Task: estimate the r2SCAN+rVV10 result for the reaction P-O + HBr → P-Br + H-O of one molecule with one P-O bond in P-doped amorphous SiO2 (PSG) with eight Si atoms for every P atom (simulation cell Si32P4O74) (at one 1.55 Å bond picked as typical, with the attacked P bonded to 4 O, and the leaving O to 1 P and 1 Si at an angle of 152° to the bond, with the molecule beside it, before it reacts) (remark: the glass is a bond-switching model).
Answer: attacked-P Bader charge 3.78 e, partial charge (Bader) on the leaving O -1.61 e, QTAIM charge of the molecule's Br atom -0.55 e and Bader effective charge of the H atom that undergoes transfer 0.49 e